Formula  Space group  System  Method  Remark  Result
bixbyite In2O3  Ia-3  Mn on In's site, C2-symmetric In site, charge +1, 3 unpaired electrons, no free-carrier scattering  PBEsol (partly with r2SCAN force constants) + T-matrix and Boltzmann transport  the same calculation in r2SCAN missed its lab check on dopants that give free carriers; the defect's scattering is probably a little low; leaves out scattering by the defect's spin or reorientation  threshold defect concentration (10% decrease in lattice thermal conductivity κ$_{lat}$, 300 K) 1.4e+20 cm⁻³
zincblende GeSi  F-43m, No. 216  N at an interstitial site ($\mathrm{N_{i}}$), ordered approximant, net defect charge +1 e, e-ph scattering omitted  r2SCAN + T-matrix and Boltzmann transport  this method missed its lab check on dopants that give free carriers; rough, as its electronic state depends on the k-points; the real, disordered material conducts heat much less well  threshold defect concentration (10% decrease in lattice thermal conductivity κ$_{lat}$, 300 K) 1.1e+18 cm⁻³; threshold defect concentration (50% decrease in lattice thermal conductivity κ$_{lat}$, 300 K) 3.2e+19 cm⁻³
c-BN  -  Al at an interstitial site ($\mathrm{Al_{i}}$), q = +1, no scattering by free electrons or holes  HSE06 (partly with r2SCAN force constants) + T-matrix and Boltzmann transport  the same calculation in r2SCAN missed its lab check on dopants that give free carriers; the defect's scattering is probably a little low; from a small supercell, whose images affect the defect strongly  threshold defect concentration (10% decrease in lattice thermal conductivity κ$_{lat}$, 300 K) 1.5e+18 cm⁻³; threshold defect concentration (50% decrease in lattice thermal conductivity κ$_{lat}$, 300 K) 2.3e+19 cm⁻³
zincblende AlP  -  H at an interstitial site ($\mathrm{H_{i}}$), q = -1, no scattering by free electrons or holes  r2SCAN + T-matrix and Boltzmann transport  this method missed its lab check on dopants that give free carriers; the defect's scattering is probably a little low  threshold defect concentration (10% decrease in lattice thermal conductivity κ$_{lat}$, 300 K) 3.5e+18 cm⁻³; threshold defect concentration (50% decrease in lattice thermal conductivity κ$_{lat}$, 300 K) 7.9e+19 cm⁻³
Si  -  B at an interstitial site ($\mathrm{B_{i}}$), q = -1, no scattering by free electrons or holes  PBEsol (partly with r2SCAN force constants) + T-matrix and Boltzmann transport  the same calculation in r2SCAN missed its lab check on dopants that give free carriers; rough, as its electronic state depends on the k-points; sensitive to a small gap between the defect's levels  threshold defect concentration (10% decrease in lattice thermal conductivity κ$_{lat}$, 300 K) 4.3e+18 cm⁻³; threshold defect concentration (50% decrease in lattice thermal conductivity κ$_{lat}$, 300 K) 7e+19 cm⁻³
ZnO  -  C substitutional on O ($\mathrm{C_{O}}$), charge state +3, 1 unpaired electron, off-site C resembling a vacancy-interstitial pair, free-carrier scattering neglected, directionally averaged  HSE06 (partly with r2SCAN force constants) + T-matrix and Boltzmann transport  the same calculation in r2SCAN missed its lab check on dopants that give free carriers; the defect's scattering is probably a little low; leaves out scattering by the defect's spin or reorientation; rough, as an atom is too loosely held to be harmonic  threshold defect concentration (10% decrease in lattice thermal conductivity κ$_{lat}$, 300 K) 1.6e+18 cm⁻³; threshold defect concentration (50% decrease in lattice thermal conductivity κ$_{lat}$, 300 K) 2.4e+19 cm⁻³
AlN  -  Ta substitutional on Al ($\mathrm{Ta_{Al}}$), orientation-averaged, net charge +1 e, 1 unpaired e⁻, free-carrier scattering not included  HSE06 (partly with r2SCAN force constants) + T-matrix and Boltzmann transport  the same calculation in r2SCAN missed its lab check on dopants that give free carriers; the defect's scattering is probably a little low; leaves out scattering by the defect's spin or reorientation; from a small supercell, whose images affect the defect strongly; the force constants are rough  threshold defect concentration (10% decrease in lattice thermal conductivity κ$_{lat}$, 300 K) 1.3e+18 cm⁻³; threshold defect concentration (50% decrease in lattice thermal conductivity κ$_{lat}$, 300 K) 3.1e+19 cm⁻³
AlSb  -  O at an interstitial site ($\mathrm{O_{i}}$), uncharged  PBEsol (partly with r2SCAN force constants) + T-matrix and Boltzmann transport  the same calculation in r2SCAN missed its lab check; from a small supercell, whose images affect the defect strongly; rough, as an atom is too loosely held to be harmonic  threshold defect concentration (10% decrease in lattice thermal conductivity κ$_{lat}$, 300 K) 8.2e+18 cm⁻³; threshold defect concentration (50% decrease in lattice thermal conductivity κ$_{lat}$, 300 K) 1.3e+20 cm⁻³
ZnTe  -  H at an interstitial site ($\mathrm{H_{i}}$), q = -1, no scattering by free electrons or holes  r2SCAN + T-matrix and Boltzmann transport  this method missed its lab check on dopants that give free carriers; the defect's scattering is probably a little low; rough, as an atom is too loosely held to be harmonic  threshold defect concentration (10% decrease in lattice thermal conductivity κ$_{lat}$, 300 K) 1.7e+18 cm⁻³; threshold defect concentration (50% decrease in lattice thermal conductivity κ$_{lat}$, 300 K) 5.2e+19 cm⁻³
β-Ga$_2$O$_3$  C2/m, No. 12  Cd substitutional on Ga ($\mathrm{Cd_{Ga}}$), q = -1 defect on the Ga(oct) site, excl. free-carrier scattering, directional avg.  r2SCAN + T-matrix and Boltzmann transport  this method missed its lab check on dopants that give free carriers; the defect's scattering is probably a little low  threshold defect concentration (10% decrease in lattice thermal conductivity κ$_{lat}$, 300 K) 4.1e+19 cm⁻³; threshold defect concentration (50% decrease in lattice thermal conductivity κ$_{lat}$, 300 K) 8.7e+20 cm⁻³
beta-Si$_3$N$_4$  -  H substitutional on N ($\mathrm{H_{N}}$), 2c N site (threefold axis), q = -2, H off-site like an interstitial next to a vacancy, no free-carrier scattering, direction-averaged  HSE06 (partly with r2SCAN force constants) + T-matrix and Boltzmann transport  the same calculation in r2SCAN missed its lab check on dopants that give free carriers; the defect's scattering is probably a little low; this method makes the pure crystal's conductivity far too high; a defect's relative effect may be much too large; rough, as an atom is too loosely held to be harmonic  threshold defect concentration (10% decrease in lattice thermal conductivity κ$_{lat}$, 300 K) 6.4e+18 cm⁻³; threshold defect concentration (50% decrease in lattice thermal conductivity κ$_{lat}$, 300 K) 8.2e+19 cm⁻³
Ge  -  substitutional Ir atom ($\mathrm{Ir_{Ge}}$), uncharged, spin magnetic moment 1 μ$_B$  HSE06 (partly with r2SCAN force constants) + T-matrix and Boltzmann transport  the same calculation in r2SCAN missed its lab check; leaves out scattering by the defect's spin or reorientation; from a small supercell, whose images affect the defect strongly  threshold defect concentration (10% decrease in lattice thermal conductivity κ$_{lat}$, 300 K) 3.2e+18 cm⁻³; threshold defect concentration (50% decrease in lattice thermal conductivity κ$_{lat}$, 300 K) 7.2e+19 cm⁻³
ZnSe  -  Si substitutional on Zn ($\mathrm{Si_{Zn}}$), q = +2, no scattering by free electrons or holes  HSE06 (partly with r2SCAN force constants) + T-matrix and Boltzmann transport  the same calculation in r2SCAN missed its lab check on dopants that give free carriers; the defect's scattering is probably a little low  threshold defect concentration (10% decrease in lattice thermal conductivity κ$_{lat}$, 300 K) 2.3e+19 cm⁻³; threshold defect concentration (50% decrease in lattice thermal conductivity κ$_{lat}$, 300 K) 4.2e+20 cm⁻³
monoclinic ZrO2  P21/c  Fe on Zr's site, charge -1, 5 unpaired electrons, no free-carrier scattering, averaged over directions  PBEsol (partly with r2SCAN force constants) + T-matrix and Boltzmann transport  the same calculation in r2SCAN missed its lab check on dopants that give free carriers; the defect's scattering is probably a little low; leaves out scattering by the defect's spin or reorientation; the host's anharmonic force constants fit less well than usual  threshold defect concentration (10% decrease in lattice thermal conductivity κ$_{lat}$, 300 K) 6.7e+19 cm⁻³